Computed values

We ran PBEsol on r²SCAN+rVV10 geometries on an isolated slab with 6 metal-atom layers built from bulk P42/nmc HfO2 in the (101) orientation (indexed on a 3.6 × 3.6 × 5.2 Å cell, with 2 H2O taken up on each face, doped with 1 Si for Hf per 45 Å² cell, dopants in the second cation layer at the face with the lower vacuum level before doping) (remark: not checked against measurements; sensitive to the arrangement of H) and found that its change on doping in the vacuum-level step (face with the higher vacuum level before doping minus face with the lower vacuum level before doping) is 0.65 eV.
When a slab model of the orthorhombic Pca21 ZrO2 (001) surface (free-standing, 6 cation layers) (polar axis c, 1×2 cell, with 2 × (OH⁻ added on the positive face and H⁺ added on the negative face), doped with 1 N for O and 1 F for O per 53 Å² cell, dopants in the outermost cation layer at the polarization's positive face) is calculated with r²SCAN+rVV10 (remark: not checked against measurements; includes a lasting rearrangement of the host; sensitive to the arrangement of H), the change on doping in the vacuum-level step (polarization's positive face minus polarization's negative face) is -0.50 eV.
We ran r²SCAN+rVV10 on a slab model of the orthorhombic Pca21 ZrO2 (001) surface (free-standing, 6 cation layers) (c-axis polarization, 1×2 cell (53 Å²) containing 1 O vacancy and 2 In in place of Zr, the dopants in the outermost cation plane on the P− side, with 2 OH⁻ adsorbed on P+ and 2 H⁺ on P−) (remark: not checked against measurements; sensitive to the arrangement of H) and found that its change on doping in the vacuum-level step (polarization's positive face minus polarization's negative face) is -0.09 eV.
We ran PBEsol on r²SCAN+rVV10 geometries on an isolated slab with 6 metal-atom layers built from bulk P42/nmc Hf0.5Zr0.5O2 in the (101) orientation (indexed on a 3.6 × 3.6 × 5.2 Å cell, Hf and Zr in alternate planes, with 2 H2O taken up on each face, doped with 1 Ge for Hf per 45 Å² cell, dopants in the outermost cation layer at the face with the higher vacuum level before doping) (remark: not checked against measurements; sensitive to the arrangement of H) and found that its change on doping in the vacuum-level step (face with the higher vacuum level before doping minus face with the lower vacuum level before doping) is -0.15 eV.